Crystal	Space group	System	Theory	Remark	Result	lab value
InGa2P2Bi	No. 156	neutral antisite Bi on the Ga sublattice (next to 3 Bi and 1 P), 24-atom cell	PBEsol	-	average outward displacement of the defect's nearest neighbors 0.279 angstrom; maximum atomic displacement in the host lattice 1.586 angstrom	-
MoSSe	No. 8	atomically thin sheet, 2 layers	HSE06@PBE	doubtful	ionization potential 5.14 eV	-
ZnSnO3 (zinc metastannate)	No. 161	Ga at the Zn position, 1 in 8	MACE-MPA-0 (machine-learned potential)	-	substitution energy -0.75 eV	-
Pt-Cd-Pb compound PtCdPb	No. 216	(110) facet, 4.6 Å film	PBEsol	-	mean nearest-neighbor separation 2.712 angstrom; slab thickness between the outermost nuclei 2.517 angstrom; separation of the closest pair of atoms 2.691 angstrom	-
AlScIn4As2N4	No. 156	-	PBE+rVV10L	doubtful: it includes the strain energy of another functional's geometry	ΔH_f -0.18 eV/atom	-
BN	Fmm2	sheet, 3 layers	rev-vdW-DF2	-	frequency of the lowest Γ-point optical mode (negative values denote imaginary frequencies) -34.90 1/cm	-
Cd4MnS5 (cadmium manganese sulfide)	No. 8	neutral Cd vacancy defect (site 4 of 4), 30-atom cell	HSE06	doubtful: the moment doesn't fit the electron count, so bands are partly filled on this k-mesh	calculated widest DOS gap near the Fermi level E_F 1.731 eV; calculated HOMO-LUMO gap 0.000 eV; net μ_spin per cell 14 μB; largest on-site spin moment 4.391 μB	-
GeSi2N4	No. 11	-	LDA	-	unit cell dimension a 7.701 angstrom; length of lattice vector b 2.950 angstrom; length of lattice vector c 7.732 angstrom	-
Ga2AlAs3 (gallium aluminum arsenide)	No. 44	(010) facet, 6.0 Å film	LDA	-	calculated E_g 0.22 eV	-
HfTiN (hafnium titanium nitride)	No. 31	(100) facet, 6.3 Å film	PBE+rVV10L	-	electron work function 3.33 eV	-
Sn2S3Se	No. 156	As at the S position (site 3 of 3), 1 in 12	PBE+D3(BJ)	doubtful: the moment doesn't fit the electron count, so bands are partly filled on this k-mesh	calculated widest DOS gap near the Fermi level E_F 0.240 eV; calculated HOMO-LUMO gap 0.000 eV	-
NaFeO2 (sodium ferrite)	No. 166	(11-20) facet, 4.3 Å film	PET-OMat-S (machine-learned potential)	-	surface energy per unit area 1.23 J m⁻²	-
tetragonal Ni2BaAs2	-	(100) facet, 4.1 Å film	PBEsol	-	average DOS within approximately ±0.2 eV of the Fermi level 0.641 states/eV per atom	-
HfZrTi2O8 (hafnium zirconium titanium oxide)	No. 6	-	PBEsol	-	cell volume per atom 18.4 A^3/atom	-
Ru (ruthenium)	-	(0001) facet, 4.2 Å film	MS2	-	average DOS within approximately ±0.2 eV of the Fermi level 1.322 states/eV per atom	-
2H delafossite copper indium oxide	-	neutral native In interstitial, 32-atom cell, from the pure elements	PBEsol	-	E_form 2.02 eV	-
α-Al2O3	R-3c	(0001) surface, 6.6 Å film	PW91	-	EA 2.02 eV	Al2O3 (phase not stated): electron affinity = 1.92 eV
Li2ZnGe (lithium zinc germanide)	No. 216	Cu at the Zn position, 1 in 8	PBEsol	-	average DOS within approximately ±0.4 eV of the Fermi level 0.073 states/eV per atom	-
InI (indium(I) iodide)	No. 63	(010) facet, 18.6 Å film	PBEsol	-	surface energy per unit area 0.14 J m⁻²	-
Al6P4SbAs	Cm	(010) surface, 17.9 Å film	LDA	-	EA 4.59 eV	-
TiS3 (titanium trisulfide)	-	neutral S vacancy defect (3-fold site) in a sheet, 32-atom cell	LDA	-	calculated HOMO-LUMO gap 0.124 eV	-
CaMgRb2F6 (calcium magnesium rubidium fluoride)	No. 225	-	PBEsol	doubtful	hole effective mass (harmonic mean over directions) 3.323 mₑ	-
GeSiCSn	No. 156	(11-20) facet, 7.4 Å film	WC	-	EA 4.34 eV	-
Cd4Te3Se	No. 215	-	PET-OMAD-S (machine-learned potential)	-	highest phonon frequency at q = 0 for the cell used in the calculation 164.4 1/cm; formation energy referenced to the F-43m phases of CdTe and CdSe 10.43 meV per atom	-